the reaction SiHCl3* → SiCl3* + H* on Si-terminated NiSi2(111) precovered with 5.2 CH2CHCH2 per nm², 1.15 nm² cell; RPBE//rev-vdW-DF2 (remark: the layer has a lower arrangement that the search missed; the surface itself rearranges; the search may have missed a lower arrangement of the layer; no saddle was found on the path; it binds differently on the clean surface); difference in the proposed energy profile's maximum, precovered minus clean surface, with the gas phase as energy zero: 0.75 eV
AlCl3* dissociation to AlCl2* + Cl* on the (110) face of Al-terminated Al3Ta carrying 8.6 CH3 per nm², slab cell with a surface area of 1.4 nm²; optB88-vdW//rev-vdW-DF2 (remark: the same calculation in rev-vdW-DF2 missed its lab check on clean surfaces' barriers; the layer has a lower arrangement that the search missed; no saddle was found on the path; it binds differently on the clean surface); difference in the proposed energy profile's maximum, precovered minus clean surface, with the gas phase as energy zero: 2.91 eV
O2(ad) → 2 O(ad) on the MeCp-precovered Ir(211) surface, 1.6 MeCp per nm², slab cell with a surface area of 1.82 nm²; r2SCAN+rVV10//rev-vdW-DF2 (remark: the same calculation in rev-vdW-DF2 missed its lab check on clean surfaces' barriers; no saddle was found on the path; the clean surface's value is doubtful; the clean surface's cell may differ in width); difference in the proposed energy profile's maximum, precovered minus clean surface, with the gas phase as energy zero: -0.13 eV
Si2H6* dissociation to SiH3SiH2* and H* on the Co/Si-terminated CoSi(100) surface at a preadsorbed CO coverage of 3.4 nm⁻², slab cell with a surface area of 1.17 nm²; rev-vdW-DF2 (remark: this method missed its lab check on clean surfaces' barriers; no saddle was found on the path; the clean surface's value is doubtful; the top lies below the separated reactants or products); difference in the proposed energy profile's maximum, precovered minus clean surface, with the gas phase as energy zero: -0.28 eV
reaction Ni(iPr-dad)2* → Ni(iPr-dad)* + iPr-dad* on Al/Ni-terminated NiAl(110) precovered with 12.2 Al per nm², 1.64 nm² cell, iPr-dad: 1,4-diisopropyl-1,4-diazabutadiene; rev-vdW-DF2 (remark: this method missed its lab check on clean surfaces' barriers; the barrier may be too high, as the path starts above the reactants' lowest state; no saddle was found on the path; it binds differently on the clean surface; the clean surface's value is doubtful); difference in the proposed energy profile's maximum, precovered minus clean surface, with the gas phase as energy zero: 0.99 eV
the reaction RuCl4* → RuCl3* + Cl* on Ru/Si-terminated CsCl-type RuSi(110) precovered with 14.4 Si per nm², 0.97 nm² cell; RPBE//rev-vdW-DF2 (remark: no saddle was found on the path; further bonds break past the saddle; it binds differently on the clean surface); difference in the proposed energy profile's maximum, precovered minus clean surface, with the gas phase as energy zero: 2.13 eV
iodine transfer to the surface (SiH2I2* → SiH2I* + I*) on Si-terminated C54-TiSi2(111) with an initial Cl adatom density of 10.3 nm⁻², slab cell with a surface area of 1.36 nm²; optB88-vdW//rev-vdW-DF2 (remark: the same calculation in rev-vdW-DF2 missed its lab check on clean surfaces' barriers; the layer has a lower arrangement that the search missed; the barrier may be too high, as the path starts above the reactants' lowest state; the surface itself rearranges; counts from the reactant's rearranged layer; the top may be too high, as its layer is in a higher form than the reactant's; may include a further rebuilding of the surface; the clean surface was searched harder than the layer; no saddle was found on the path; it binds differently on the clean surface); difference in the proposed energy profile's maximum, precovered minus clean surface, with the gas phase as energy zero: 1.88 eV
the reaction Ni(PF3)4* → Ni(PF3)3* + PF3* on Ni/Si-terminated NiSi(111) precovered with 2.6 N(CH3)2 per nm², 1.54 nm² cell; r2SCAN+rVV10//rev-vdW-DF2 (remark: the same calculation in rev-vdW-DF2 missed its lab check on clean surfaces' barriers; the clean surface was searched harder than the layer; no saddle was found on the path); difference in the proposed energy profile's maximum, precovered minus clean surface, with the gas phase as energy zero: 0.45 eV